DFT results

According to r2SCAN+rVV10//rev-vdW-DF2, the surface reaction MoO2Cl_ads → MoOCl_ads + O_ads on tetragonal MoSi2(110) terminated by both Mo and Si atoms (remark: this method puts whole depositions too far uphill) has a reaction energy (each species adsorbed separately) of -0.49 eV.

According to hybrid DFT (HSE06), Ti on Y's site in YAG (Y3Al5O12) (space group Ia-3d) (remark: less sure for a partly filled d or f shell; the host's gap may be too narrow; this method missed its lab check) has a transition level above valence band (+1/0) of 2.96 eV, a transition level below conduction band (+1/0) of 3.34 eV, a transition level above valence band (0/-1) of 4.95 eV and a transition level below conduction band (0/-1) of 1.35 eV.

According to LAK on r2SCAN geometries, an O atom (bonded to 3 In and 1 Zn; 3.89 Å from the defect) at interstitial H (charge -1; as a hydroxyl; nearest metals Ga at 2.4 Å, Zn at 2.5 Å, In at 2.6 Å, Zn at 2.7 Å and Ga at 3.1 Å) in amorphous InGaZnO_x (In/Ga/Zn molar ratio 2/1/1) (remark: such values missed their lab check; a learned potential made the glass; metals trap two of the electrons, and in HSE06 such forms are almost never as stable as charge +1; includes a lasting rearrangement of the glass) has a quadrupole coupling C_Q of ¹⁷O of 1.45 MHz.

According to optB88-vdW//rev-vdW-DF2, dissociation of adsorbed CH2C(O)CHC(CH2)O into adsorbed CH2CCHC(CH2)O and an adsorbed O atom on Si-terminated PtSi(011) (axes b < a < c) (remark: not checked against measurements; the surface itself rearranges) has a reaction energy (each species adsorbed separately) of 0.33 eV.

At the r2SCAN+rVV10 level, a freestanding (112)-oriented tetragonal ZrO2 (P42/nmc) thin film with a thickness of 16 cation layers (clean slab, indexed to a 3.6 × 3.6 × 5.2 Å bulk cell) (remark: not checked against measurements) shows a mean cation Bader charge in cation layer 7 (counted from the surface, mean of both faces) of 2.69 e and a mean cation Bader charge in cation layer 8 (counted from the surface, mean of both faces) of 2.69 e.

According to HISS, an O vacancy with added NH near the interface of Si4O5N2 on Si(001) (within non-crystalline Si4O5N2, 0.3 Å from interface no. 1) (remark: one site in one model; not checked against measurements) has a passivation reaction energy (negative if exothermic) exchanging atoms with N2 molecules and H2 molecules (Fermi level at mid-gap of Si) of -2.47 eV and a passivation reaction energy (negative if exothermic) from NH3, releasing H2 (Fermi level at mid-gap of Si) of -1.25 eV.

At the harmonic transition-state theory on RPBE//rev-vdW-DF2 level, the reaction Pt(acac)* + H* → Pt* + Hacac* on Pt(111) (Hacac: acetylacetone (enol), acac: acetylacetonate) (remark: the saddle is only one stage's, and another may be higher; DFT didn't follow the whole path) shows a log10 of the forward rate constant in s⁻¹ (200 °C, per site at unit coverages) of -4.3, a log10 of the forward rate constant in s⁻¹ (300 °C, per site at unit coverages) of -1.6, a log10 of the forward rate constant in s⁻¹ (400 °C, per site at unit coverages) of 0.3 and a log10 of the backward rate constant in s⁻¹ (300 °C, per site at unit coverages) of 10.8.

At the PBE0-D3(BJ)//ωB97X-D3(BJ) level, dissociative ionization of gaseous TeCl(SH) into Te(SH) + Cl⁺ + 2 e⁻ by electron impact (remark: not checked against measurements) shows a thermochemical threshold energy at 0 K of 15.58 eV.

At the r2SCAN with HSE06 band edges + a polaron self-interaction correction level, In replacing Hf in polar orthorhombic HfO2 (space group Pca21, orthorhombic) (remark: a charge may not be stable; the host's gap may be too narrow; the carriers probably lie mostly on the host's atoms; this method missed its lab check) shows a transition level above valence band (0/-1) of 0.82 eV and a transition level below conduction band (0/-1) of 5.26 eV.

At the DD-r2SCAN level, Nb replacing Si in 4H-SiC (at the k site of Si, total magnetic moment 0 μ_B for q = +1 and 1 μ_B for q = 0) shows a transition level above valence band (+1/0) of 2.22 eV and a transition level below conduction band (+1/0) of 1.28 eV.

At the DFT (r2SCAN) level, Al segregated to the coincidence interface between Cu(111) and Mo(110) (substituting on the most open Cu site, one solute atom per 1.11 nm², matched at 10:8 surface cells, rotated by 5.3°, Mo strained by 0.3% and -1.7%) (remark: not checked against measurements; an idealized interface, with no sites tried inside the Mo) shows a segregation energy from a substitutional site in bulk Cu (negative if bound) of -0.19 eV.

According to r2SCAN+rVV10, the reaction GeCl2(g) → GeCl2* (addition to dangling bonds; the Ge atom bridges the two sites) at the two atoms of the upper terrace's last dimer (bare Si and bare Si) on otherwise H-covered Si(001)-2×1 with rebonded SB steps (4.73 nm² cell) (remark: one of the step's bonds has already formed) has a zero-point correction to the adsorption energy before reaction of 0.02 eV.